Q: What does r²SCAN give for a neutral S antisite on the Pt site (site 3 of 5) in Pt5S5Se3Te2 in #156 (relative to the pure elements, supercell of 45 atoms) (remark: doubtful: it includes the strain energy of another functional's geometry)?
A: The defect formation enthalpy ΔH_f is 2.6 eV.

Q: What does r²SCAN give for a neutral vacant Cd site in Ba2CdTe3 in #62 (relative to the pure elements, supercell of 48 atoms)?
A: The defect formation enthalpy ΔH_f is 2.8 eV.

Task: estimate the PET-OMat-S (machine-learned potential) result for a neutral vacant P site (next to 1 Al, 2 Ga and 1 P) in GaAlP2 in #11 (relative to the pure elements, supercell of 32 atoms).
Answer: defect formation enthalpy ΔH_f 2.5 eV

Q: What does HSE06+D3(BJ) give for a neutral vacant Ga site (site 4 of 4) in Ga4Al4TeSe7 in #156 (relative to the pure elements, supercell of 48 atoms) (remark: doubtful: it includes the strain energy of another functional's geometry)?
A: The defect formation enthalpy ΔH_f is 1.9 eV.

Task: estimate the r2SCAN+rVV10 result for neutral interstitial O in Na2ZnO2 in #14 (relative to the pure elements, supercell of 40 atoms).
Answer: defect formation enthalpy ΔH_f 0.4 eV

Q: What does HSE06 give for neutral interstitial Ga in Y6GaAs2Se3 in #12 (relative to the pure elements, supercell of 36 atoms) (remark: doubtful: it includes the strain energy of another functional's geometry)?
A: The defect formation enthalpy ΔH_f is 2.0 eV.

Q: What does r²SCAN give for a neutral P antisite on the Al site (site 3 of 3) in InAl3P2As2 in #1 (relative to the pure elements, supercell of 32 atoms)?
A: The defect formation enthalpy ΔH_f is 3.3 eV.

Q: What does HSE06 give for neutral interstitial P in In7AlP8 in #42 (relative to the pure elements, supercell of 32 atoms) (remark: doubtful: it includes the strain energy of another functional's geometry)?
A: The defect formation enthalpy ΔH_f is 3.8 eV.

Q: What does PBEsol give for a neutral Te antisite on the Hg site (site 3 of 5) in CdHg5Se2Te4 in #8 (relative to the pure elements, supercell of 36 atoms)?
A: The defect formation enthalpy ΔH_f is 1.6 eV.

Q: What does r²SCAN give for a neutral vacant Ga site (site 1 of 2) in In4Ga3AlP8 in #8 (relative to the pure elements, supercell of 32 atoms) (remark: doubtful)?
A: The defect formation enthalpy ΔH_f is 4.5 eV.

Task: estimate the HSE06 result for a neutral Al antisite on the Zr site in Sc2ZrAl6 in #191 (relative to the pure elements, supercell of 54 atoms) (remark: doubtful: it includes the strain energy of another functional's geometry).
Answer: defect formation enthalpy ΔH_f 1.7 eV

Q: What does PET-OMat-S (machine-learned potential) give for a neutral vacant Al site (site 2 of 2) in LaAg6Al6 in #12 (relative to the pure elements, supercell of 26 atoms)?
A: The defect formation enthalpy ΔH_f is 0.8 eV.

Q: What does PET-OMAD-S (machine-learned potential) give for a neutral vacant S site in a sheet of HfTiSSe3 (relative to the pure elements, supercell of 36 atoms)?
A: The defect formation enthalpy ΔH_f is 2.1 eV.

Q: What does HSE06 give for neutral N at an interstitial site in TiIr2In in #139 (relative to the pure elements, supercell of 32 atoms) (remark: doubtful: it includes the strain energy of another functional's geometry)?
A: The defect formation enthalpy ΔH_f is 2.0 eV.

Q: What does HSE06+D3(BJ) give for a neutral vacant S site (site 2 of 4) in Hf3VS8 in #10 (relative to the pure elements, supercell of 24 atoms) (remark: doubtful: it includes the strain energy of another functional's geometry)?
A: The defect formation enthalpy ΔH_f is 4.4 eV.

Task: estimate the r²SCAN result for a neutral vacant Si site in MnP-type nickel monosilicide (supercell size: 32 atoms, chemical potential limit: Si-rich).
Answer: defect formation enthalpy ΔH_f 1.8 eV

Task: estimate the r²SCAN result for a neutral vacant Ta site in LiTaIrAl in #216 (relative to the pure elements, supercell of 32 atoms).
Answer: defect formation enthalpy ΔH_f 3.0 eV

Q: What does r²SCAN give for a neutral P vacancy (site 1 of 2) in Ga2PAs in Pmc21 (32-atom cell, from the pure elements)?
A: The defect formation enthalpy ΔH_f is 3.6 eV.

Task: estimate the HSE06 result for a neutral vacant In site (site 4 of 4) in In4GaAl2N7 in #8 (relative to the pure elements, supercell of 28 atoms).
Answer: defect formation enthalpy ΔH_f 6.1 eV

Q: What does PET-MAD-S 1.6 (machine-learned potential) give for neutral interstitial Sc in Sc3Pt2Sn3 in #157 (relative to the pure elements, supercell of 24 atoms)?
A: The defect formation enthalpy ΔH_f is 1.2 eV.

Task: estimate the PBEsol result for neutral interstitial Te in MgZn6Te7 in #160 (relative to the pure elements, supercell of 42 atoms).
Answer: defect formation enthalpy ΔH_f 1.6 eV

Q: What does r²SCAN give for a neutral vacant O site (site 1 of 2) in CaBi2O6 in #136 (relative to the pure elements, supercell of 36 atoms)?
A: The defect formation enthalpy ΔH_f is 1.4 eV.

Task: estimate the PBEsol result for a neutral vacant Pd site (site 1 of 7) in Pt3Pd13 in #38 (supercell size: 32 atoms, chemical potential limit: Pd-rich) (remark: doubtful).
Answer: defect formation enthalpy ΔH_f 1.5 eV

Q: What does PBEsol give for a neutral Te antisite on the Pb site (next to 1 Se and 5 Te) in Pb4Cd3SeTe6 in #2 (relative to the pure elements, supercell of 28 atoms)?
A: The defect formation enthalpy ΔH_f is 1.3 eV.

Task: estimate the r²SCAN result for neutral H at an interstitial site in NaMgCuF6 in #149 (relative to the pure elements, supercell of 27 atoms).
Answer: defect formation enthalpy ΔH_f -1.4 eV

Task: estimate the PBEsol result for a neutral vacant Al site (site 2 of 4) in Al8PAs7 in #146 (relative to the pure elements, supercell of 64 atoms).
Answer: defect formation enthalpy ΔH_f 2.7 eV

Task: estimate the PBEsol result for neutral Cu at an interstitial site in Sr4PbO5 in #79 (relative to the pure elements, supercell of 30 atoms).
Answer: defect formation enthalpy ΔH_f 4.0 eV

Q: What does PET-OMat-S (machine-learned potential) give for a neutral P vacancy (next to 1 Pd and 3 Si) in PdSi2P3 in Imm2 (30-atom cell, from the pure elements)?
A: The defect formation enthalpy ΔH_f is 2.6 eV.

Q: What does r2SCAN+rVV10 give for a neutral Ga vacancy in MnGaGe in I4/mmm (30-atom cell, from the pure elements) (remark: doubtful: it includes the strain energy of another functional's geometry)?
A: The defect formation enthalpy ΔH_f is 1.3 eV.

Q: What does r2SCAN+rVV10 give for a neutral I antisite on the Sc site (6-fold site) in Sc7NiI12 in #148 (relative to the pure elements, supercell of 40 atoms) (remark: doubtful: it includes the strain energy of another functional's geometry)?
A: The defect formation enthalpy ΔH_f is 2.1 eV.

Q: What does LDA give for a neutral vacant Ta site in Ta2NbB6 in #162 (relative to the pure elements, supercell of 27 atoms) (remark: doubtful: it includes the strain energy of another functional's geometry)?
A: The defect formation enthalpy ΔH_f is 1.8 eV.

Task: estimate the N12 result for a neutral Sn vacancy (site 3 of 8) in Sn8Ge2S9Se in P1 (40-atom cell, from the pure elements) (remark: doubtful: it includes the strain energy of another functional's geometry).
Answer: defect formation enthalpy ΔH_f 0.3 eV